DFT results

According to RPBE//rev-vdW-DF2, the reaction Ru(PF2)2(PF3)2* → Ru(PF2)2(PF3)* + PF3* on Ru(0001) (remark: this method puts whole depositions too far uphill; a ligand is bound by another atom than usual) has a ΔE_rxn (species adsorbed separately) of -0.28 eV.

At the rev-vdW-DF2 level, the reaction MoCl* + H* → Mo* + HCl* on Mo/Si-terminated tetragonal MoSi2(110) (remark: this method puts whole depositions too far uphill) shows a ΔE_rxn (species adsorbed separately) of 1.85 eV.

At the optB88-vdW//rev-vdW-DF2 level, the reaction COOH* → CO2* + H* on Mo(110) precovered with 10.7 O per nm² (1.12 nm² cell) (remark: not checked against measurements; the layer rearranges into a lower form than its reference; the layer has a lower arrangement that the search missed) shows a ΔE_rxn (species adsorbed separately) of 0.48 eV.

According to optB88-vdW//rev-vdW-DF2, the surface reaction Al(Me-amd)Cl(ads) → Al(Me-amd)(ads) + Cl(ads) on NiAl(110) with mixed Al/Ni termination (Me-amd: N,N'-dimethylacetamidinate) (remark: this method puts whole depositions too far uphill) has a ΔE_rxn (species adsorbed separately) of 0.66 eV.

At the ωB97M-V//r²SCAN+rVV10 level, the etch step HBr(g) → Br (on 1 Hf) + H (on 1 O) (HBr splitting its H-Br bond, starting over Hf and O) on hydroxyl-terminated monoclinic-phase HfO2(001) carrying 7.6 bridging OH groups per nm² (1.06 nm² slab cell) (remark: not checked against measurements) shows an E(product) − E(separated reactants) of -1.70 eV.

According to rev-vdW-DF2 on r²SCAN+rVV10 geometries, the reaction Si-O + H2O → Si-OH + H-O of one molecule with one Si-O bond in amorphous phase of Na2Si2O5 (mean value for 3 representative bonds) (remark: the same calculation in r2SCAN+rVV10 missed its lab check on reaction energies; a learned potential made the glass; the search is unsure in glasses with a metal; at some sites the attacked bond doesn't fully break; at some sites it includes a lasting rearrangement of the glass) has an overall reaction energy from the free gas molecule and guest-free glass to the product (negative if downhill) of 0.16 eV.

According to r²SCAN+rVV10, the reaction Hf(NMe2)4 → Hf(NMe2)3* + NMe2* (Hf(NMe2)4 = tetrakis(dimethylamido)hafnium) at a full inhibitor layer of acetylacetone (enol) (bound by Hacac → C5H7O2* + ½ H2; 2.7 per nm²) on bare W(110) (1.48 nm² cell) (remark: not checked against measurements; the inhibitors move aside, over an unknown barrier) has an E(adsorbed products) − E(separated reactants) of -0.08 eV.

At the optB88-vdW//rev-vdW-DF2 level, the bond scission of adsorbed CH3CH2CH2C that gives CH3CH2CHC* and H* on rhodium (211) (remark: not checked against measurements) shows a ΔE_rxn (species adsorbed separately) of -0.11 eV.